Calculated properties

alpha-cristobalite SiO₂ (101) surface, single silanol coverage 4.9 /nm², reaction O-GaMe2* + H2O → O-GaMe(OH)* + CH4 (co-reactant's ligand exchange; following O-H* + GaMe3 → O-GaMe2* + CH4; the grafted Ga is bonded to one O and one OH of the surface), 1.63 nm² surface cell
functional: ωB97M-V//r2SCAN+rVV10 with a CCSD(T) cluster correction
remark: r2SCAN+rVV10 missed its lab check on barriers
activation barrier (from the adsorbed state): 1.47 eV
transition-state energy (relative to the separated reactants): 0.63 eV
reverse barrier (from the adsorbed products): 1.33 eV

Si(111) with one H bonded to every outermost Si atom, etch step (*Si)SiF3 + HF(g) + NH3(g) → *SiH + NH3(g) + SiF4(g) (HF breaking the last Si-Si back bond, with NH3 as the proton's relay; once the site has reacted with 2 HF), 1.15 nm² surface cell
functional: HSE06-D3(BJ)//r2SCAN+rVV10 with a ωB97M-V cluster correction
remark: r2SCAN+rVV10 missed its lab check on barriers
activation barrier (from the adsorbed state): 0.40 eV
transition-state energy (relative to the separated reactants): -0.44 eV
reverse barrier (from the adsorbed products): 1.74 eV
overall barrier (largest rise from any state to a later one, desorption included): 0.43 eV